MgAgAs-type ErPdSb by r²SCAN => Er 5d orbital occupancy per atom 2.1, normalized first moment of the occupied Er 5d projected density of states about the VBM -3.08 eV, Pd 4d orbital occupancy per atom 9.3, normalized first moment of the occupied Pd 4d projected density of states about the VBM -4.00 eV, Sb 5s orbital occupancy per atom 1.5, normalized first moment of the occupied Sb 5s projected density of states about the VBM -10.21 eV
Ni2Rh3O8 (C2/m) by r²SCAN+U => elastic stiffness constant C44 61.4 GPa, elastic stiffness constant C55 63.2 GPa, elastic stiffness constant C66 52.8 GPa, elastic stiffness constant C15 23.4 GPa, elastic stiffness constant C25 -4.6 GPa, elastic stiffness constant C35 24.8 GPa
CaPd2Ga2 (#139) by r²SCAN => calcium electric field gradient (Vzz) -1.03 ×10²¹ V/m², EFG asymmetry parameter η at the Ca site 0.00, abs(CQ) for Ca 1.01 MHz, highest ν_NQR(Ca) 0.217 MHz, gallium electric field gradient (Vzz) -0.94 ×10²¹ V/m², EFG asymmetry parameter η at the Ga site 0.00
BaNiCrS3 (#63) by r²SCAN => shortest Ni–S bond length 2.23 Å, shortest Cr–S bond length 2.51 Å, shortest Ba–S bond length 3.11 Å
BaRhZn2 (R-3m) by r²SCAN => wavelength at the reflectance minimum 540 nm, reflectivity at the dip 53 %
Sc2Hf2Ir3 (R-3m) by r²SCAN => B0 160 GPa
BaCdF4 (Cmc21) by HSE => calculated band-gap energy 5.95 eV
BaScO2F (P4/mmm) by HSE => calculated band-gap energy 4.84 eV